Simulation summary

Ca1 Cu2 Mg2 (110) surface (Cmc2_1, no. 36), t_film = 8.1 Å; HSE06 (remark: doubtful: it includes the strain energy of another functional's geometry); surface energy per unit area: 0.91 J m-2
Ge1 I3 Tl1 (Pnma, no. 62), neutral Tl vacancy, calculated in a cell of 40 atoms; r2SCAN; average outward displacement of the defect's nearest neighbors: 0.051 Å; maximum change in position of a host atom: 0.187 Å
Al1 Ga1 In1 N3 (Cc, no. 9); HLE16; median optical excitation energy: 7.590 eV
Ac1 Bi2 Li3 (11-20) surface (P-3m1, no. 164), t_film = 7.1 Å; HSE06; EA: 3.33 eV
Ba3 O8 P1 Ti3 (P1, no. 1), large pair separation; HSE06; calculated max. energy gap near EF: 1.798 eV; calculated occupied-unoccupied gap: 1.798 eV
Al1 Pt5 (P4/mmm, no. 123); MACE-MPA-0 (machine-learned potential); heat of formation: -0.41 eV per atom
Ge1 I2 La2 (R-3m, no. 166), two-dimensional crystal, 1L; rVV10; EA: 4.56 eV
Cu1 Sb3 Zr5 (P6_3/mcm, no. 193), neutral antisite Sb on the Cu sublattice, calculated in a cell of 36 atoms; optPBE-vdW; density of states within about 0.4 eV of the Fermi energy: 0.562 states/eV per atom
MgRh2BiO6 (R3), neutral Rh-on-Bi antisite, 40-atom cell, from the pure elements; PBEsol; formation enthalpy: 1.43 eV
As1 B4 P1 Sb2 (11-20) surface (R3m, no. 160), t_film = 3.5 Å; HSE06; calculated energy band gap: 1.99 eV
Cu3 Ge2 Sr1 (110) surface (C2/m, no. 12), t_film = 3.9 Å; r2SCAN+D3(BJ)-ATM (remark: doubtful: it includes the strain energy of another functional's geometry); surface energy per unit area: 1.24 J m-2
β-copper(I) iodide (P-3m1, no. 164); rVV10; calculated energy band gap: 1.34 eV [lab value: CuI (F-43m): band gap = 2.95 eV (298 K)]
silver antimony telluride (P-3m1, no. 164), neutral antisite Ag on the Sb sublattice (site 2 of 2), calculated in a cell of 36 atoms; HSE12s; density of states within about 0.4 eV of the Fermi energy: 0.363 states/eV per atom
Fe1 Nb1 Se2 (P2_1/c, no. 14), two-dimensional crystal, 1L; r2SCAN; net magnetization: 0.49 Bohr magnetons per atom
Ba1 Br2 H1 (P2/m, no. 10); sX-LDA; calculated max. energy gap near EF: 5.234 eV; calculated occupied-unoccupied gap: 5.234 eV
Pd2 Pt3 (110) surface (I4/mmm, no. 139), t_film = 3.9 Å; rev-vdW-DF2; density of states within about 0.2 eV of the Fermi energy: 1.856 states/eV per atom